LuB<sub>12</sub> (space group No. 225); DFT-PBEsol; atomic volume 7.8 A^3/atom
ordered CdS<sub>0.2</sub>Se<sub>0.2</sub>Te<sub>0.6</sub> (space group No. 8); DFT-PBEsol; atomic volume 30.8 A^3/atom
ordered AgCdGaTe<sub>0.5</sub>Se<sub>2.5</sub> (space group No. 1); DFT-r2SCAN; atomic volume 27.2 A^3/atom
In3Al2P3Sb2 (space group R3m); DFT-r2SCAN; atomic volume 27.1 A^3/atom